Computed values

| Compound | Space group | System | Method | Remark | Result |
|---|---|---|---|---|---|
| orthorhombic HfMoO4 | Cmmm, orthorhombic | (100) face, 6.7-Å-thick slab | PBEsol+SOC | - | magnetization M 0.0 μ_B/atom |
| tetragonal CrCuAl | P4/nmm, tetragonal | zinc-on-aluminum substitution (Zn(Al)), substitution level 1/8 | r2SCAN | - | substitution energy 0.7 eV |
| hexagonal Ti6Bi2P | P-62m, hexagonal | - | HSE06 | - | N(E) within ~0.2 eV of EF 0.550 states/eV per atom |
| B20 PdGa | - | (001) face, 9.8-Å-thick slab | PET-OMat-S (machine-learned potential) | - | surface energy 1.0 J/m² |
| trigonal Cs2PdTeO6 | P-3m1, trigonal | (11-20) face, 12.8-Å-thick slab | HSE12s | - | E_vac − E_VBM 7.4 eV |
| tetragonal Ta3Mo | I4/mmm, tetragonal | neutral missing tantalum atom (V(Ta)) (site 3 of 3), 32-atom cell, Mo-rich growth conditions | HSE06 | doubtful: it includes the strain energy of another functional's geometry | E_form 2.9 eV |
| monoclinic PdAgO2 | P2/m, monoclinic | - | r2SCAN | - | calculated bandgap energy 0.2 eV |
| tetragonal VW2 | I4/mmm, tetragonal | (001) face, 9.2-Å-thick slab | r²SCAN+rVV10+SOC | - | surface energy 4.9 J/m² |